First-principles data

| compound | system | theory | remark | result |
|---|---|---|---|---|
| non-crystalline In-Ga oxide of metal composition In:Ga = 3:1 | O atom (neighbours In at 2.12 Å (which has 5 O), In at 2.21 Å (5 O), In at 2.21 Å (6 O), In at 2.23 Å (6 O); 2.67 Å from the defect) at an O vacancy (charge 0; the missing O was bonded to 4 In; nearest metals In at 1.8 Å, In at 2.0 Å, In at 2.4 Å, In at 2.6 Å and In at 3.3 Å), smeared by 1 eV, energy axis anchored to the peak position measured for ZnO | LAK with a full core hole on r2SCAN geometries | not checked against measurements; a learned potential made the glass; it may ionize in a larger cell | peak cross-section of the O K-edge absorption (1st of 2 peaks) 1.07 Mb; peak cross-section of the O K-edge absorption (2nd of 2 peaks) 0.83 Mb |
| non-crystalline In-Ga oxide of metal composition In:Ga = 1:2 | O atom (neighbours Ga at 1.83 Å (which has 4 O), In at 2.06 Å (5 O), In at 2.15 Å (5 O)), sample 5, generated by quenching, no defect introduced, smeared by 1 eV, energy axis anchored to the peak position measured for ZnO | r2SCAN with half a core hole | not checked against measurements; a learned potential made the glass | peak cross-section of the O K-edge absorption (1st of 5 peaks) 1.08 Mb; peak cross-section of the O K-edge absorption (2nd of 5 peaks) 1.05 Mb; peak cross-section of the O K-edge absorption (3rd of 5 peaks) 0.80 Mb; peak cross-section of the O K-edge absorption (4th of 5 peaks) 0.47 Mb; peak cross-section of the O K-edge absorption (5th of 5 peaks) 0.50 Mb |
| a-InGaZnO (In:Ga:Zn = 10:1:1) | O atom (neighbours Ga at 1.91 Å (which has 4 O), In at 2.11 Å (5 O), In at 2.26 Å (6 O), In at 2.30 Å (6 O)), sample 6, generated by quenching, no defect introduced, smeared by 1 eV, energy axis anchored to the peak position measured for ZnO | LAK with a full core hole on r2SCAN geometries | not checked against measurements; a learned potential made the glass | peak cross-section of the O K-edge absorption (1st of 2 peaks) 1.31 Mb; peak cross-section of the O K-edge absorption (2nd of 2 peaks) 0.74 Mb |
| low-density non-crystalline InGaZnO₄ (mass density 5.53 g/cm³) | O atom (neighbours Zn at 1.83 Å (which has 3 O), Ga at 1.84 Å (4 O), In at 2.15 Å (6 O); 3.07 Å from the defect) at an O vacancy (charge +2; the missing O was bonded to 1 Ga and 3 Zn; nearest metals Ga at 2.3 Å, Zn at 2.6 Å, Zn at 3.1 Å, Zn at 3.5 Å and Ga at 3.6 Å), smeared by 1 eV, energy axis anchored to the peak position measured for ZnO | r2SCAN with a full core hole | not checked against measurements; a learned potential made the glass | peak cross-section of the O K-edge absorption (1st of 2 peaks) 0.97 Mb; peak cross-section of the O K-edge absorption (2nd of 2 peaks) 0.94 Mb |
| non-crystalline In-Zn oxide of metal composition In:Zn = 2:1 | O atom (neighbours In at 2.09 Å (which has 6 O), In at 2.12 Å (6 O), In at 2.12 Å (6 O)), sample 7, generated by quenching, no defect introduced, smeared by 1 eV, energy axis anchored to the peak position measured for ZnO | r2SCAN with half a core hole | not checked against measurements; a learned potential made the glass | peak cross-section of the O K-edge absorption (1st of 2 peaks) 1.24 Mb; peak cross-section of the O K-edge absorption (2nd of 2 peaks) 1.08 Mb |
| amorphous In-Ga-Zn oxide (In:Ga:Zn = 2:1:1) | O atom (of a hydroxyl; neighbours Zn at 2.10 Å (which has 4 O), In at 2.21 Å (5 O), In at 2.28 Å (5 O); H at 1.007 Å; 1.01 Å from the defect) at interstitial H (charge +1; as a hydroxyl; nearest metals Ga at 2.5 Å, Zn at 2.6 Å, In at 2.7 Å, Zn at 2.8 Å and In at 3.0 Å), 1 eV broadening, energy scale calibrated to ZnO's measured peak | r2SCAN with a full core hole | not checked against measurements; a learned potential made the glass; includes a lasting rearrangement of the glass | peak cross-section of the O K-edge absorption (1st of 3 peaks) 0.86 Mb; peak cross-section of the O K-edge absorption (2nd of 3 peaks) 1.27 Mb; peak cross-section of the O K-edge absorption (3rd of 3 peaks) 0.38 Mb |
| non-crystalline In-Ga oxide of metal composition In:Ga = 2:1 | O atom (neighbours Ga at 1.95 Å (which has 6 O), Ga at 1.96 Å (5 O), In at 2.14 Å (6 O), Ga at 2.27 Å (5 O)), sample 2, generated by quenching, no defect introduced, smeared by 1 eV, energy axis anchored to the peak position measured for ZnO | r2SCAN with a full core hole | not checked against measurements; a learned potential made the glass | peak cross-section of the O K-edge absorption (1st of 2 peaks) 0.99 Mb; peak cross-section of the O K-edge absorption (2nd of 2 peaks) 0.93 Mb |
| non-crystalline Ga-Zn oxide of metal composition Ga:Zn = 2:1 | O atom (neighbours Ga at 1.85 Å (which has 4 O), Ga at 1.87 Å (4 O), Ga at 2.20 Å (5 O), Zn at 2.28 Å (6 O)), sample 1, generated by quenching, no defect introduced, smeared by 1 eV, energy axis anchored to the peak position measured for ZnO | LAK with a full core hole on r2SCAN geometries | not checked against measurements; a learned potential made the glass | peak cross-section of the O K-edge absorption (the only peak) 1.26 Mb |
| In₂O₃ in the amorphous state | O atom (neighbours In at 2.05 Å (which has 5 O), In at 2.07 Å (5 O), In at 2.09 Å (6 O)), sample 6, generated by quenching, no defect introduced, smeared by 1 eV, energy axis anchored to the peak position measured for ZnO | r2SCAN with half a core hole | not checked against measurements; a learned potential made the glass | peak cross-section of the O K-edge absorption (1st of 3 peaks) 1.01 Mb; peak cross-section of the O K-edge absorption (2nd of 3 peaks) 0.96 Mb; peak cross-section of the O K-edge absorption (3rd of 3 peaks) 0.46 Mb |
| a-InGaZnO (In:Ga:Zn = 5:1:3) | O atom (neighbours Zn at 2.02 Å (which has 5 O), In at 2.03 Å (5 O), In at 2.05 Å (6 O)), sample 5, generated by quenching, no defect introduced, smeared by 1 eV, energy axis anchored to the peak position measured for ZnO | LAK with a full core hole on r2SCAN geometries | not checked against measurements; a learned potential made the glass | peak cross-section of the O K-edge absorption (1st of 3 peaks) 0.96 Mb; peak cross-section of the O K-edge absorption (2nd of 3 peaks) 0.77 Mb; peak cross-section of the O K-edge absorption (3rd of 3 peaks) 0.55 Mb |
| non-crystalline Ga-Zn oxide of metal composition Ga:Zn = 1:1 | O atom (neighbours Ga at 1.85 Å (which has 4 O), Zn at 2.03 Å (4 O), Zn at 2.04 Å (4 O), Zn at 2.07 Å (5 O)), sample 8, generated by quenching, no defect introduced, smeared by 1 eV, energy axis anchored to the peak position measured for ZnO | LAK with a full core hole on r2SCAN geometries | not checked against measurements; a learned potential made the glass | peak cross-section of the O K-edge absorption (1st of 2 peaks) 1.25 Mb; peak cross-section of the O K-edge absorption (2nd of 2 peaks) 0.50 Mb |
| non-crystalline Ga-Zn oxide of metal composition Ga:Zn = 1:5 | O atom (neighbours Ga at 1.85 Å (which has 4 O), Zn at 1.95 Å (4 O), Zn at 1.98 Å (4 O), Zn at 2.29 Å (5 O)), sample 6, generated by quenching, no defect introduced, smeared by 1 eV, energy axis anchored to the peak position measured for ZnO | LAK with a full core hole on r2SCAN geometries | not checked against measurements; a learned potential made the glass | peak cross-section of the O K-edge absorption (1st of 3 peaks) 1.09 Mb; peak cross-section of the O K-edge absorption (2nd of 3 peaks) 1.01 Mb; peak cross-section of the O K-edge absorption (3rd of 3 peaks) 0.45 Mb |
| amorphous In-Ga-Zn oxide (In:Ga:Zn = 3:2:1) | O atom (neighbours In at 2.09 Å (which has 5 O), In at 2.09 Å (5 O), Zn at 2.17 Å (5 O), In at 2.39 Å (7 O)), defect-free, quenched sample 6, 1 eV broadening, energy scale calibrated to ZnO's measured peak | LAK with a full core hole on r2SCAN geometries | not checked against measurements; a learned potential made the glass | peak cross-section of the O K-edge absorption (1st of 5 peaks) 1.07 Mb; peak cross-section of the O K-edge absorption (2nd of 5 peaks) 0.76 Mb; peak cross-section of the O K-edge absorption (3rd of 5 peaks) 0.49 Mb; peak cross-section of the O K-edge absorption (4th of 5 peaks) 0.50 Mb; peak cross-section of the O K-edge absorption (5th of 5 peaks) 0.47 Mb |
| a-InGaZnO (In:Ga:Zn = 2:2:1) | O atom (neighbours Ga at 1.83 Å (which has 4 O), Zn at 1.99 Å (4 O), In at 2.18 Å (6 O)), sample 8, generated by quenching, no defect introduced, smeared by 1 eV, energy axis anchored to the peak position measured for ZnO | r2SCAN with a full core hole | not checked against measurements; a learned potential made the glass | peak cross-section of the O K-edge absorption (1st of 2 peaks) 0.93 Mb; peak cross-section of the O K-edge absorption (2nd of 2 peaks) 0.83 Mb |
| non-crystalline In-Zn oxide of metal composition In:Zn = 1:1 | O atom (of a hydroxyl; neighbours Zn at 2.07 Å (which has 4 O), Zn at 2.07 Å (4 O), Zn at 2.07 Å (4 O); H at 0.987 Å; 0.99 Å from the defect) at interstitial H (charge +1; as a hydroxyl; nearest metals Zn at 2.3 Å, Zn at 2.3 Å, Zn at 2.6 Å, Zn at 2.9 Å and In at 3.0 Å), smeared by 1 eV, energy axis anchored to the peak position measured for ZnO | r2SCAN with half a core hole | not checked against measurements; a learned potential made the glass | peak cross-section of the O K-edge absorption (1st of 2 peaks) 1.54 Mb; peak cross-section of the O K-edge absorption (2nd of 2 peaks) 0.61 Mb |
| a-InGaZnO (In:Ga:Zn = 1:4:1) | O atom (neighbours Ga at 1.83 Å (which has 4 O), Ga at 1.87 Å (4 O), In at 2.21 Å (6 O)), sample 4, generated by quenching, no defect introduced, smeared by 1 eV, energy axis anchored to the peak position measured for ZnO | r2SCAN with a full core hole | not checked against measurements; a learned potential made the glass | peak cross-section of the O K-edge absorption (1st of 3 peaks) 1.27 Mb; peak cross-section of the O K-edge absorption (2nd of 3 peaks) 0.95 Mb; peak cross-section of the O K-edge absorption (3rd of 3 peaks) 0.96 Mb |